* CoCuInNi (Pmmm): r2SCAN+rVV10 (remark: doubtful: the cell and its end members may not have kept one structure) mixing enthalpy with respect to P4/mmm Ni2CuIn and P4/mmm Co2CuIn 13.84 meV atom⁻¹
* P4Sr (P21/c): r2SCAN volume 25 Å³ per atom
* AsGa2Mg4N8P (Pm): r2SCAN static dielectric constant κ 9
* AlCuSTe (Cc), +1% biaxial strain in the (001) plane: PBEsol lowest optical-branch frequency at the BZ center (negative for an imaginary mode) 68.68 cm^-1